Simulation summary

According to rev-vdW-DF2, monolayer GaSe-type AlTe on a polar monolayer of α-In2Se3-type In2S3 (1×1 on 1×1 cells, the polar layer strained to fit, the polar layer's dipole towards GaSe-type AlTe, which lies on its fourfold side) (remark: not checked against measurements) has an electrostatic potential step ΔV (upper minus lower vacuum) of 1.571 V.